First-principles data

rocksalt CaS, Na_Ca defect
functional: r2SCAN, against HSE06's band edges
depth ΔE of the deepest defect level from the closer of Ec and Ev: 0.38 eV
donor transition level below the conduction band minimum: 3.42 eV
dopant acceptor level above the valence band maximum: 0.38 eV

Bi2TbO4Cl (P4/mmm, no. 123), Pb_Bi defect
functional: r2SCAN, against HSE06's band edges
remark: 4f levels left out
depth ΔE of the deepest defect level from the closer of Ec and Ev: 0.82 eV
dopant acceptor ionization energy EA − EV: 0.82 eV

spinel MgSc2Se4 (Fd-3m), interstitial H
functional: r2SCAN, against HSE06's band edges
depth ΔE of the deepest defect level from the closer of Ec and Ev: 0.51 eV
depth of the hydrogen interstitial donor level below the conduction band edge: 0.51 eV
acceptor level above the VBM: 1.52 eV

CuBiO2 (P21/m, no. 11), H_i defect
functional: r2SCAN+rVV10, against HSE06's band edges
depth ΔE of the deepest defect level from the closer of Ec and Ev: 0.26 eV
donor transition level below the conduction band minimum: 0.26 eV
interstitial hydrogen acceptor energy EA − EV: 1.57 eV

beta-ThCl4, H_i defect
functional: r2SCAN+rVV10, against HSE06's band edges
depth ΔE of the deepest defect level from the closer of Ec and Ev: 2.30 eV
depth of the hydrogen interstitial donor level below the conduction band edge: 2.30 eV
acceptor level above the VBM: 3.02 eV

RuSr2H6 (Fm-3m, no. 225), H_i defect
functional: r2SCAN, against HSE06's band edges
depth ΔE of the deepest defect level from the closer of Ec and Ev: 0.90 eV
depth of the hydrogen interstitial donor level below the conduction band edge: 0.90 eV
acceptor level above the VBM: 2.75 eV

Pb2SeCl2 (P-3m1), interstitial H
functional: r2SCAN+rVV10, against HSE06's band edges
depth ΔE of the deepest defect level from the closer of Ec and Ev: 0.70 eV
donor transition level below the conduction band minimum: 0.70 eV
acceptor level above the VBM: 1.49 eV

Pd3Rb2S4 (Fmmm, no. 69), P_S defect
functional: r2SCAN, against HSE06's band edges
depth ΔE of the deepest defect level from the closer of Ec and Ev: 1.07 eV
donor transition level below the conduction band minimum: 1.69 eV
dopant acceptor level above the valence band maximum: 1.07 eV

TaO(PO4) (P4/n), interstitial H
functional: r2SCAN, against HSE06's band edges
depth ΔE of the deepest defect level from the closer of Ec and Ev: 1.23 eV
depth of the hydrogen interstitial donor level below the conduction band edge: 1.23 eV

CsCl-type TlBr (Pm-3m, no. 221), Se_Br defect
functional: r2SCAN+rVV10, against HSE06's band edges
depth ΔE of the deepest defect level from the closer of Ec and Ev: 0.79 eV
dopant acceptor level above the valence band maximum: 0.79 eV

AgSmSe2 (P-421m, no. 113), H_i defect
functional: r2SCAN+rVV10, against HSE06's band edges
remark: 4f levels left out
depth ΔE of the deepest defect level from the closer of Ec and Ev: 0.69 eV
donor transition level below the conduction band minimum: 0.69 eV
interstitial hydrogen acceptor energy EA − EV: 1.08 eV

Zn3CdSe4 (P-43m, no. 215), Li_Zn defect
functional: r2SCAN, against HSE06's band edges
depth ΔE of the deepest defect level from the closer of Ec and Ev: 0.15 eV
dopant acceptor ionization energy EA − EV: 0.15 eV